Simulation summary

According to ωB97X-D3(BJ), the homogeneous gas reaction in which RuCl₂(CO)₂ oxidatively adds CH₃OH to afford RuH(CH₃O)Cl₂(CO)₂ has an oxygen–hydrogen distance across the broken bond in the product of 2.42 angstrom, an O–H Mayer bond order in the product (broken bond) of 0.05, a length of the newly formed Ru–O bond in the product of 1.86 angstrom, a Mayer bond order of the new Ru-O bond in the product of 0.92, a length of the newly formed Ru–H bond in the product of 1.56 angstrom and a Mayer bond order of the new Ru-H bond in the product of 0.84.